Task: estimate the DFT-r2SCAN result for La5Au4Zn [P4/mmm] (remark: metallic, and in good metals electrons carry most of the heat).
Answer: B/G 3.06, longitudinal acoustic velocity 3.13 km s⁻¹, transverse acoustic velocity 1.50 km s⁻¹, average speed of sound 1.68 km s⁻¹, Debye temperature T_D 167 K and glass limit of κ_lat 0.38 W/mK

Q: What does DFT-r2SCAN give for ordered Cs0.5K0.5C2N3 [C2/c, no. 15]?
A: The mean atomic volume is 18.6 A^3/atom.

Task: estimate the r2SCAN+rVV10 shifted to the HSE06 gap result for Bi2 K2 Pd1 [Cmcm, no. 63].
Answer: RI (long-wavelength limit) 3.83, optical permittivity ε_opt 14.7, index of refraction at 589 nm 2.95, long-wavelength birefringence 1.242, refractive-index anisotropy at 589 nm 0.404 and direct optical absorption onset E_onset at 1 μm⁻¹ 0.91 eV

Task: estimate the DFT-r2SCAN result for Ti1 V2 W5 [I4/mmm, no. 139].
Answer: ε_2 at 3 eV excluding the intraband (Drude) term 19 and ε_2 at 5 eV excluding the intraband (Drude) term 23